Al5Co4Ti3 (space group Pm, No. 6) | PBEsol | lattice constant a: 5.407 Å | b: 3.619 Å | c-axis length: 8.533 Å | theoretical density: 5.388 g/cc | average nearest-neighbor distance ⟨d_NN⟩: 2.513 Å | β (conventional cell): 108.4 degrees
Mo2S3Se (space group P3m1, No. 156), Cl replacing S (site 1 of 3), 1/12 substitution | LDA (remark: doubtful: it includes the strain energy of another functional's geometry) | energy of substitution: 1.05 eV
CuIn5Se8 (space group I-4m2, No. 119), Co replacing In (6-fold site), 1/10 substitution | r²SCAN | D(E) averaged from about 0.4 eV below to about 0.4 eV above E_F: 0.209 states/eV per atom
GaLiS2, thin (11-20)-oriented layer, around 8 Å in thickness, indices relative to the ordered structure's axes, outermost S exchanged for O | PBEsol | average nearest-neighbor distance ⟨d_NN⟩: 2.002 Å | z_max − z_min of the atomic positions: 5.440 Å | nearest-neighbor distance between a substituted site and the rest of the film: 1.726 Å